Within DD-PBE0 on HSE06 geometries, Zn on Ga's site next to Zn on Ga's site in beta-Ga2O3 (space group C2/m) (charge -1, spin 1/2, on the Ga site with 4 O at a mean 1.84 Å and the Ga site with 4 O at a mean 1.84 Å, about Cs symmetry, nucleus: Ga with 4 O at 1.83 to 1.87 Å, 3.55 Å from the atom with the most spin, mean of 2 alike) is found to have a quadrupole coupling eQVzz/h of ⁶⁹Ga of 14.7 MHz and a net spin on the atom (in its Voronoi cell) of -0.001 electrons.